1. Li9Al4 [P-1], (110) surface, 13.0 Å film: PET-OMAD-S (machine-learned potential) surface energy 0.9 J/m2
2. ordered Hf0.5Ti0.5Si2(110) surface [F222, orthorhombic], 4.3 Å thick layer: PBEsol (remark: doubtful) work function Φ 3.5 eV
3. NaCl-type NaH(110) surface, 8.5 Å thick layer: PBEsol (remark: doubtful: it includes the strain energy of another functional's geometry) surface energy 0.5 J/m2
4. Mn2ZnAl [P4/mmm]: PBE lowest optical phonon frequency at Γ (imaginary shown as negative) 164.3 cm⁻¹